We ran TM on rhombohedral MgNSe3 [R-3, no. 148] (remark: doubtful: it includes the strain energy of another functional's geometry) and found that its enthalpy of formation is -0.06 eV per atom. We ran DFT-PBEsol on trigonal V2Ti4C3N3 [P3m1, no. 156] and found that its near-EF spin polarization is 10.56 %, its arithmetic mean of the Voigt and Reuss shear moduli is 121.0 GPa, its Young's modulus E in the Hill approximation is 316.0 GPa, its elastic stiffness coefficient c11 is 481.6 GPa, its elastic stiffness coefficient c12 is 161.6 GPa and its elastic stiffness coefficient c13 is 116.7 GPa.